{"compound": "SnHgSe2", "space_group": "R-3m", "method": "PET-OMat-S (machine-learned potential)", "elastic modulus C44 [GPa]": 4.06, "Poisson's ratio ν_H in the Hill approximation": 0.440, "longitudinal acoustic velocity (polycrystalline average) [km s⁻¹]": 2.762, "transverse sound velocity v_t of the polycrystalline aggregate [km s⁻¹]": 0.906, "θ_D^el [K]": 103.5}